Calculated properties

Calculations on an O atom (in a molecule with no bond to the surface; bonded to C; one of 3 alike) of intact adsorbed tricarbonyl(1,3-cyclohexadiene)ruthenium on am-SiO2 with a surface OH concentration of 4.1 per nm² (adsorbed at an areal density of 0.69/nm²) with r²SCAN ΔSCF on r²SCAN+rVV10 geometries (remark: not checked against measurements; one small patch, and a learned potential made the glass; the surface is metastable, as it has a lower form) yield a core-level O 1s binding-energy shift (relative to O bonded to C in gaseous Ru(chd)(CO)3) of -0.44 eV, an initial-state part of the O 1s shift (relative to O bonded to C in gaseous Ru(chd)(CO)3) of 0.36 eV and a final-state (screening) part of the O 1s shift (relative to O bonded to C in gaseous Ru(chd)(CO)3) of -0.80 eV.
Calculations on an O atom (bonded to 3 In and 1 Zn; 3.80 Å from the defect) at an O vacancy holding one H (charge -1; as H on metal; the missing O was bonded to 4 In; nearest metals In at 1.9 Å, In at 2.0 Å, In at 2.5 Å, In at 2.7 Å and Ga at 3.6 Å) in low-density a-InGaZnO4 model with ρ = 5.53 g·cm⁻³ with LAK on r²SCAN geometries (remark: such values missed their lab check; a learned potential made the glass; metals trap two of the electrons, and in HSE06 such forms are almost never as stable as charge +1; includes a lasting rearrangement of the glass) yield a C_Q(¹⁷O) of -1.30 MHz.